hexagonal Bi$_2$RuZr$_3$Sc$_3$ (space group P-62m) was studied in DFT-r2SCAN, where its V$_{zz}$ at the Sc nucleus equals -1.72 ×10²¹ V/m², its η$_Q$(Sc) equals 0.25, its Sc quadrupolar coupling constant C$_Q$ (absolute value) equals 9.12 MHz, its Sc NQR frequency ν$_{NQR}$ (highest line) equals 1.94 MHz, its V$_{zz}$ at the Zr nucleus equals 3.91 ×10²¹ V/m² and its η$_Q$(Zr) equals 0.78. Within r2SCAN+rVV10, tetragonal MnNa$_2$KS$_4$ (space group I-42m) is found to have an electron effective mass in the ab plane of 2.2 m0 and a m$_e$*[001] of 4.2 m0. Sc6CoBi2 (space group P-62m) was studied in DFT-r2SCAN, where its C$_{11}$ equals 129 GPa, its C$_{12}$ equals 49.0 GPa, its C$_{13}$ equals 47.2 GPa, its C$_{33}$ equals 107 GPa and its C$_{44}$ equals 52.0 GPa. Within DFT-r2SCAN, Y11Co4Zn9 (space group Cmmm) is found to have a density of states at the Fermi level of 0.56 per eV per atom. tetragonal Pd$_2$Zr$_3$ (space group P4/mbm) was studied in DFT-r2SCAN, where its V/N equals 19.8 Å³ per atom. Within DFT-r2SCAN, Ba6RhAu2S (space group R3) is found to have a density of states at the Fermi energy including spin-orbit interaction of 0.71 per eV per atom. hexagonal Al$_4$Zr$_9$O$_3$ (space group P6$_3$/mmc) was studied in DFT-r2SCAN, where its average partial charge on zirconium by Bader partitioning equals 0.83 e, its average partial charge on aluminum by Bader partitioning equals -0.76 e and its average partial charge on oxygen by Bader partitioning equals -1.48 e. Within DFT-r2SCAN, monoclinic BaBePO$_4$F (space group Cc) is found to have a r2SCAN band gap without spin-orbit coupling of 7.08 eV. Within r2SCAN+rVV10, tetragonal SrCs$_2$H$_4$ (space group I4/mmm) is found to have a formation enthalpy of -0.44 eV per atom. ZnCs₃Cl₅ (space group I4/mcm) was studied in r2SCAN+rVV10, where its basal-plane hole effective mass equals 2.7 m0 and its m*$_h$,∥c equals 21 m0. triclinic BiSbP (space group P-1) was studied in r2SCAN+rVV10, where its V$_{zz}$ at the Bi nucleus equals -19.4 ×10²¹ V/m², its η$_Q$(Bi) equals 0.56, its Bi quadrupolar coupling constant C$_Q$ (absolute value) equals 197 MHz, its Bi NQR frequency ν$_{NQR}$ (highest line) equals 32.1 MHz, its V$_{zz}$ at the Sb nucleus equals 9.56 ×10²¹ V/m² and its η$_Q$(Sb) equals 0.83. Within DFT-r2SCAN, tetragonal TcThAsN (space group P4/nmm) is found to have a ⟨ε$_2$^inter⟩ (800–2500 nm) of 8.9. Within DFT-r2SCAN, orthorhombic Zn$_2$AuSr$_3$Ba$_3$ (space group Imm2) is found to have a V/N of 39.6 Å³ per atom. Within r2SCAN+rVV10, triclinic C$_9$H$_{16}$ClCuNO$_8$ (space group P-1) is found to have a V/N of 9.5 Å³ per atom. Sr2Ag3Zn5 (space group Ibam) was studied in DFT-r2SCAN, where its volume-normalized absorption cross section of a small nanosphere in water (400–700 nm) equals 24 μm²/μm³ and its volume-normalized absorption cross section of a small nanosphere in water (700–1350 nm) equals 2.9 μm²/μm³. Within r2SCAN+rVV10, CsGaPu2Cl8 (space group P2/m) is found to have an electron band mass of 16.00 m0.